First-principles data

reaction TiI4* + SiI3* → TiI3* + SiI4* on Si-terminated C49-TiSi2(021) (axes a < c < b); harmonic transition-state theory on optB88-vdW//rev-vdW-DF2 (remark: the same calculation in rev-vdW-DF2 missed its lab check on barriers; close to its periodic image, so may depend on the cell's size; further bonds break past the saddle); log10 of the backward rate constant in s⁻¹ (300 °C, per site at unit coverages): 13.1
Al(C$_2$H$_5$)$_3$I* + ScI$_2$* -> Al(C$_2$H$_5$)$_2$I* + Sc(C$_2$H$_5$)I$_2$* on Al/Sc-terminated Al$_3$Sc (111); harmonic transition-state theory on r2SCAN+rVV10//rev-vdW-DF2 (remark: the same calculation in rev-vdW-DF2 missed its lab check on barriers; an adsorbate has partly split; the saddle is only one stage's, and another may be higher; DFT didn't follow the whole path); log10 of the backward rate constant in s⁻¹ (300 °C, per site at unit coverages): 0.6
the reaction NH3* + Cl* → NH2* + HCl* on Al/Ir-terminated IrAl(110); harmonic transition-state theory on rev-vdW-DF2 (remark: this method missed its lab check on barriers); log10 of the backward rate constant in s⁻¹ (300 °C, per site at unit coverages): 9.8
elementary step *Zn(C$_2$H$_5$)$_2$F + *MoOF$_3$ → *MoO(C$_2$H$_5$)F$_3$ + *Zn(C$_2$H$_5$)F on the Mo(110) surface; harmonic transition-state theory on r2SCAN+rVV10//rev-vdW-DF2 (remark: the same calculation in rev-vdW-DF2 missed its lab check on barriers; the barrier may be far too high, as the path may not begin at the reactant's lowest pose; only an estimate, as no saddle converged); log10 of the backward rate constant in s⁻¹ (300 °C, per site at unit coverages): 3.0